compound & space group & theory & result \\
\hline
orthorhombic Hg$_3$Ta$_2$(SO$_4$)F$_{10}$ & Fdd2, No. 43 & r²SCAN+rVV10 & hole mass (along b) 1.5 m_e; hole mass (along a) 2.0 m_e; hole mass (along c) 8.3 m_e \\
monoclinic NaCrAs$_2$O$_7$ & C2, No. 5 & r²SCAN+U & hole mass (along b) 8.6 m_e; hole mass (at 9° from a) 8.8 m_e; hole mass (at 9° from the normal to the ab plane) 24 m_e \\
monoclinic Ca$_2$FeTa$_2$O$_8$ & C2/c, No. 15 & r²SCAN+U & hole mass (along c) 17 m_e; hole mass (along b) 49 m_e \\
C2H4N4O & P21/c & r²SCAN+rVV10 & hole mass (at 4° from c) 4.4 m_e; hole mass (along b) 19 m_e; hole mass (at 4° from the normal to the bc plane) 21 m_e \\
monoclinic Fr$_2$Cd$_2$O$_3$ & C2/m, No. 12 & DFT (r2SCAN) & hole mass (along b) 0.97 m_e; hole mass (at 6° from a) 3.6 m_e; hole mass (at 6° from the normal to the ab plane) 9.6 m_e \\
Zr2Ni2InSb & I-42d & DFT (r2SCAN) & hole mass (in the ab plane) 1.1 m_e; hole mass (along c) 2.2 m_e \\
tetragonal Sr$_2$CuGaO$_3$S & P4/nmm, No. 129 & DFT (r2SCAN) & hole mass (in the ab plane) 0.87 m_e \\
rhombohedral Zn(NO$_3$)$_2$ (zinc nitrate) & R-3, No. 148 & DFT (r2SCAN) & hole mass (in the ab plane) 6.2 m_e; hole mass (along c) 5.3 m_e \\
trigonal Cs$_2$PoO$_3$ & P321, No. 150 & r²SCAN+rVV10 & hole mass (in the ab plane) 7.2 m_e; hole mass (along c) 2.3 m_e \\
orthorhombic SrCaB$_2$O$_5$ & Pbca, No. 61 & DFT (r2SCAN) & hole mass (along b) 2.8 m_e; hole mass (along c) 7.2 m_e; hole mass (along a) 11 m_e \\
orthorhombic K$_2$SeS$_2$ & Cmc2$_1$, No. 36 & r²SCAN+rVV10 & hole mass (along c) 2.0 m_e; hole mass (along b) 3.0 m_e; hole mass (along a) 3.8 m_e \\
Rb3AlO3 & C2/m & DFT (r2SCAN) & hole mass (at 23° from the normal to the ab plane) 8.4 m_e; hole mass (at 23° from a) 11 m_e; hole mass (along b) 16 m_e \\
monoclinic MgB$_{12}$H$_{12}$ (magnesium dodecahydro-closo-dodecaborate) & Cc, No. 9 & r²SCAN+rVV10 & hole mass (along b) 1.8 m_e; hole mass (at 20° from the normal to the ab plane) 2.0 m_e; hole mass (at 20° from a) 5.1 m_e \\
monoclinic LiMo$_2$SbO$_8$ & C2/c, No. 15 & DFT (r2SCAN) & hole mass (at 3° from c) 1.2 m_e; hole mass (along b) 8.8 m_e; hole mass (at 3° from the normal to the bc plane) 12 m_e \\
monoclinic Na$_2$YRhO$_4$ & P2/m, No. 10 & DFT (r2SCAN) & hole mass (along [10−1]) 1.9 m_e; hole mass (along b) 2.2 m_e; hole mass (at 6° from [101]) 3.5 m_e \\
monoclinic Rb$_2$Sc$_2$NpTe$_6$ & C2/m, No. 12 & r²SCAN+rVV10 & hole mass (along a) 0.59 m_e; hole mass (along b) 0.82 m_e; hole mass (normal to the ab plane) 46 m_e \\
SrCrO3 & P4/mbm & r²SCAN+U & hole mass (in the ab plane) 1.9 m_e \\
RuPd$_{2}$F$_{8}$ & C2/m, monoclinic & DFT (r2SCAN) & hole mass (along b) 0.73 m_e \\
Li6I5Br & C2/m & r²SCAN+rVV10 & hole mass (at 18° from the normal to the bc plane) 0.69 m_e; hole mass (along b) 1.7 m_e; hole mass (at 18° from c) 1.8 m_e \\
InAsF6 & R-3 & DFT (r2SCAN) & hole mass (in the ab plane) 5.0 m_e; hole mass (along c) 5.3 m_e \\
orthorhombic MgAl$_2$O$_4$ (magnesium aluminate) & Pnma, No. 62 & DFT (r2SCAN) & hole mass (along c) 0.95 m_e; hole mass (along a) 1.6 m_e; hole mass (along b) 6.0 m_e \\
monoclinic La$_2$MoO$_6$ & P2$_1$/c, No. 14 & DFT (r2SCAN) & hole mass (along b) 2.5 m_e; hole mass (along c) 5.2 m_e; hole mass (normal to the bc plane) 11 m_e \\
orthorhombic Pm$_2$O$_2$(CO$_3$) & Cmcm, No. 63 & DFT (r2SCAN) & hole mass (along c) 1.2 m_e; hole mass (along b) 2.2 m_e; hole mass (along a) 3.0 m_e \\
monoclinic Fe$_2$PoCl$_8$ & C2/m, No. 12 & r²SCAN+U+rVV10 & hole mass (at 4° from c) 3.6 m_e; hole mass (along b) 11 m_e \\